YMg₂Pt₂ (#36)
functional: r²SCAN
yttrium 4d occupation number per atom: 2.0
normalized first moment of the occupied Y 4d projected density of states about EF: -2.70 eV
platinum 5d occupation number per atom: 9.3
normalized first moment of the occupied Pt 5d projected density of states about EF: -3.37 eV

ZrIrPdIn (F-43m)
functional: r²SCAN
reflection dip wavelength λ_dip: 540 nm
reflectance at the dip: 40 %